gaseous WO2Me2⁺, doublet, cation of: dimethyldioxotungsten
functional: ωB97X-D3(BJ)
min. Hirshfeld spin on one Me ligand: 0.05
highest methyl ligand spin population (Hirshfeld): 0.68